Formula, Symmetry, Functional, Result
Rb2WClF6, P1, r²SCAN+U, spontaneous magnetization 0.052 T
Na3Sr(BO3)2, No. 164, r2SCAN, spontaneous magnetization 0.070 T; Fermi-level spin polarization -100 %